Simulation summary

With r2SCAN, we obtain for interstitial H next to interstitial H in diamond cubic Si (Fd-3m) (charge 0, nearly D2d symmetry, atom: one of the defect's two H, with 1 H as neighbours) a maximum eigenvalue of the atom's 3×3 on-site Hessian block (all other atoms frozen) of 27.4 eV/Å², an intermediate principal value of the onsite force-constant tensor Φ<sub>ii</sub> (all other atoms clamped) of 1.29 eV/Å², an on-site force constant along the softest direction (all other atoms fixed) of 0.83 eV/Å² and a ΔZPE (H − D, harmonic approximation) of 56 meV. With r2SCAN, we obtain for the F-C pair (F<sub>O</sub>–C<sub>Si</sub>) in quartz (SiO<sub>2</sub>) (#154) (charge -1, C1 symmetry, atom: the defect's F, with 1 Si as neighbours) a maximum eigenvalue of the atom's 3×3 on-site Hessian block (all other atoms frozen) of 24.6 eV/Å², an intermediate principal value of the onsite force-constant tensor Φ<sub>ii</sub> (all other atoms clamped) of 8.77 eV/Å² and an on-site force constant along the softest direction (all other atoms fixed) of 2.61 eV/Å². With r2SCAN, we obtain for the Ta-C pair (Ta<sub>Hf</sub>–C<sub>O</sub>) in m-HfO<sub>2</sub> (charge +2, at a 3-fold site of O, C1 symmetry, atom: the defect's C, with 1 O, 1 Ta and 1 Hf as neighbours) a maximum eigenvalue of the atom's 3×3 on-site Hessian block (all other atoms frozen) of 29.7 eV/Å², an intermediate principal value of the onsite force-constant tensor Φ<sub>ii</sub> (all other atoms clamped) of 16.7 eV/Å² and an on-site force constant along the softest direction (all other atoms fixed) of 6.80 eV/Å². Calculations on F on C's site in 4H-SiC (P63mc) (4H polytype, charge +3, Cs symmetry, atom: the defect's F, with 4 Si as neighbours) with r2SCAN yield a maximum eigenvalue of the atom's 3×3 on-site Hessian block (all other atoms frozen) of 4.38 eV/Å², an intermediate principal value of the onsite force-constant tensor Φ<sub>ii</sub> (all other atoms clamped) of 3.44 eV/Å² and an on-site force constant along the softest direction (all other atoms fixed) of 3.02 eV/Å². With r2SCAN, we obtain for interstitial H next to interstitial H in α-Al2O3 (R-3c) (charge +2, C1 symmetry, atom: one of the defect's two H, with 1 O as neighbours) a maximum eigenvalue of the atom's 3×3 on-site Hessian block (all other atoms frozen) of 36.1 eV/Å², an intermediate principal value of the onsite force-constant tensor Φ<sub>ii</sub> (all other atoms clamped) of 5.74 eV/Å², an on-site force constant along the softest direction (all other atoms fixed) of 3.58 eV/Å² and a ΔZPE (H − D, harmonic approximation) of 95 meV.